Calculated properties

With r2SCAN on r2SCAN+rVV10 geometries, we obtain for reacted SiH2 (turned into H3OSi (with OH from the slab, on Si)) on α-cristobalite SiO2(101) with 4.9 single silanols per nm² (coverage 0.61 per nm²) (remark: other products may be lower) a vacuum level with the adsorbate relative to that of the adsorbate-free surface of -0.03 eV.